Calculated properties

InAlAsSb (space group Pmm2) was studied in PBE+D3(BJ), where its volume equals 28.8 Å³ per atom.